DFT results

SiO2 (P3121, trigonal), α-quartz type, under purely uniaxial tensile stress along [10-1-1] | r²SCAN (remark: the indices depend on the axes' setting, which may be turned 180° about c from the usual one; past the peak, where the crystal may have given way) | volume strain εV in tension at ε = 5% 6.5 %
bare Cu(111) surface, one impact of a neutral 35 eV Ar atom, perpendicular incidence, nominal impact point 0.1 Å from the topmost Cu, incidence axis 0.10 Å from Cu in the top layer and 1.36 Å from Cu 2.1 Å below that layer, Ts = 0 K, depth zero at the host's topmost atom and increasing into the bulk | r²SCAN molecular dynamics (remark: one trajectory, not a mean) | projectile depth position (t = 1 fs) -3.97 Å | projectile depth position (t = 6 fs) -3.32 Å | projectile depth position (t = 11 fs) -2.67 Å | projectile depth position (t = 16 fs) -2.02 Å | projectile depth position (t = 21.4 fs) -1.38 Å | projectile depth position (t = 23.9 fs) -1.19 Å
bare a-InGaZnO4, C atom (bonded to 3 H and C; C-C 1.53 Å; 0.6 Å above the adsorbate-free surface's top heavy atom) of intact adsorbed GaEt3, areal coverage of 0.86 per square nanometer | r²SCAN+rVV10 (remark: one small patch, and a learned potential made the glass; partly dissociated, with a bond stretched by over 18%; at best metastable, as a reacted form is lower) | d_min(C–H) 1.09 Å | maximum bond distance r_max(C–H) 1.10 Å
Si(100)-(2×1):F with one F on each dimer atom, etch step (*Ge)(*Si)(*SiF)SiF → the surface without it + SiF2(g) (SiF2 leaving, with its neighbour's F; Ge in place of one of the site's Si neighbours), 1.18 nm² supercell | r²SCAN+rVV10 (remark: this method missed its lab check on barriers; a spin crossing wasn't calculated; for the first to leave a perfect terrace; the products lie above the transition state; the saddle covers only part of the step) | Ea 4.06 eV | maximum energy climb along the path through desorption, from any state to a later one 4.75 eV
amorphous indium gallium zinc oxide with an atomic ratio of In:Ga:Zn = 2:1:2, Zn atom (bonded to 4 O at 1.87 to 2.16 Å), defect-free, melt-quenched sample 2 | HSE06 on r²SCAN geometries (remark: such values missed their lab check; a learned potential made the glass) | ⁶⁷Zn quadrupole coupling C_Q (eQV_zz/h) 33.9 MHz
trisilylamine adsorbed on hydroxylated wurtzite ZnO(10-10), with 3.0 terminal OH, 3.0 bridging OH and 3.0 H2O per nm², coverage 0.75 per nm², intact | ωB97M-V//r²SCAN+rVV10 (remark: not checked against measurements; at best metastable, as a reacted form is lower in r2SCAN+rVV10) | energy of adsorption, negative when adsorption is favorable -0.65 eV
o-HfO2 (Pca21, orthorhombic), interstitial Na | DD-RSH-CAM (remark: this charge state isn't settled) | Na–O nearest-neighbour bond length for charge -1 1.99 Å
H-covered 4H-SiC(000-1) with bilayer steps, reaction SiCl2(g) + H* → SiHCl2* (insertion in a surface bond) at a surface Si atom at a step's edge, 2.62 nm² cell | HSE06-D3(BJ)//r²SCAN+rVV10 (remark: not checked against measurements) | ΔE_ads before reaction (negative if bound) -0.96 eV | energy change on going from the separated reactants to the product -1.90 eV
O interstitial in amorphous In-Zn-O (In:Zn = 5:1), peroxide configuration when the defect charge is 0, one O coordinated to In at 2.16 and 2.24 Å, the other to In at 2.16 and 2.28 Å, Fermi energy at the conduction band edge, relative to ½O2 | r²SCAN (remark: a learned potential made the glass; not checked against measurements, and a related check on crystals missed; one site in one model; includes a lasting rearrangement of the glass) | ΔEf (charge -2) -0.10 eV
an extra Al atom in amorphous SiO2, charge 0, mean over cells | r²SCAN+rVV10 on r²SCAN geometries (remark: not checked against measurements; a learned potential made the glass; a lower path may be missing; charge or spin leaves the guest in some cells) | migration barrier over 10 Å from the lowest-energy site 2.59 eV
HBr on θ-TaN(0001) with a full NH layer in place of the next N layer, associative (non-dissociative) adsorption at 1.12 nm⁻² | r²SCAN+rVV10 (remark: not checked against measurements; an idealized termination; at best metastable, as a reacted form is lower in r2SCAN+rVV10) | energy of adsorption, negative when adsorption is favorable -0.41 eV
clean α-Al2O3(0001) surface, surface Al atom (bonded to 3 O, and to N of the adsorbate; 0.5 Å above the adsorbate-free surface's top heavy atom) beside the adsorbed product of the step Hf(NEtMe)4 → Hf(NEtMe)3* + NEtMe*, areal coverage of 0.73 per square nanometer | HSE06 ΔSCF on r²SCAN+rVV10 geometries (remark: its lab check passed, but had no case like this; the product may have lower forms) | aluminum 2p3/2 core-electron binding energy shift (ΔCEBE) from the same level in the substrate -1.57 eV
bare W(110) surface, reaction [S]* + MoF6 → F* + [S]MoF5* at a full inhibitor layer of butanethiol (bound by BuSH → C4H9* + S* + ½ H2; 2.7 per nm²), A = 1.48 nm², P = 10 Pa | transition-state theory on r²SCAN+rVV10 (remark: not checked against measurements; from a constrained structure, not a true saddle; with estimated vibrations) | log10 of the forward prefactor in s⁻¹ at 400 °C, with the adsorbed state as the initial state 13.2 | lg(k/s⁻¹) for the reaction starting from the adsorbed state, 400 °C 2.9
dissociation of adsorbed BH into adsorbed B and H on Rh(111) with 13.9 preadsorbed F atoms per nm², supercell area of 1.01 nm² | rev-vdW-DF2 (remark: this method missed its lab check on clean surfaces' barriers; an adsorbed atom has sunk below the surface; only an estimate, as no saddle converged) | reverse reaction barrier with respect to separately adsorbed products 0.52 eV
baddeleyite (ZrO2), Cl incorporated on the O sublattice, charge 0, spin 1/2, on the O site with 3 Zr at a mean 2.09 Å, about C1 symmetry, nucleus: Zr with 7 O at 2.06 to 2.30 Å, 5.58 Å from the atom with the most spin | PBEsol on HSE06 geometries | Voronoi atomic spin population ρ 0.008 electrons
slab of GaN with SiO2-covered polar faces, Si atom (bonded to 3 O at 1.56 to 1.63 Å and 1 N at 1.78 Å; 4.2 Å from the defect's centre; 1.0 Å into the amorphous SiO2 from the interface at the N face (000-1) of GaN) at interstitial H (charge -1; 3.7 Å into the amorphous SiO2 from the interface at the N face (000-1) of GaN) in a stack | HSE (remark: one small model of the interface) | IAO atomic charge of silicon in the electronic ground state 1.72 e